Simulation summary

At the HSE06 level, a gold interstitial (Au_i) in GaN (charge +2, spin 1/2, about Cs symmetry, nucleus: Au with 2 N at 1.90 to 2.08 Å and 2 Ga at 2.33 to 2.42 Å, part of the defect, 1.9 Å from the atom with the most spin) (remark: transition-metal guests' couplings missed their lab check; the orbital term is left out, and may be large) shows a smallest-magnitude principal value of the ¹⁹⁷Au hyperfine tensor of -58.1 MHz, an intermediate-magnitude principal value of the ¹⁹⁷Au hyperfine tensor of -64.0 MHz, a principal component of the ¹⁹⁷Au HFC tensor with the largest absolute value of -77.6 MHz and a core-polarization contribution to the isotropic ¹⁹⁷Au hyperfine coupling of -19.1 MHz.